First-principles data

GGA-PBEsol predicts that the band of the antisymmetric Si-O stretch of O bonded to two Si (one mode per cell) at the reacting site before the step O-SiMe3* + ZnEt2 → O-ZnEt* + SiMe3Et (earlier: SiMe3(NMe2) binds at O-H and loses NMe2 as HNMe2) on α-cristobalite SiO2(101) with 4.9 single silanols per nm² (1.6 nm² cell) (remark: such values missed their lab check in r2SCAN+rVV10) has a harm. freq. of 1055 cm⁻¹.